First-principles data

According to DFT (PBEsol), SrPbZr<sub>3</sub>O<sub>8</sub> in Cm has a static dielectric constant of 20.
At the DFT (PBEsol) level, ScPbIO6 in P312 shows a static dielectric constant of 18.